DFT results

formula & space group & theory & Wulff-averaged surface energy [J/m²] & fractional area of the dominant set of symmetry-equivalent faces on the Wulff polyhedron [%] & flatness of the crystal's equilibrium form & elongation of the Wulff shape & Wulff crystal sphericity & energy of formation for a particle 5 nanometres in size [eV atom⁻¹] \\
\hline
Na$_{2}$Si$_{4}$O$_{9}$ & P2$_{1}$/c & r2SCAN+rVV10 & 0.43 & 88 & 1 & 3.88 & 0.68 & -2.757 \\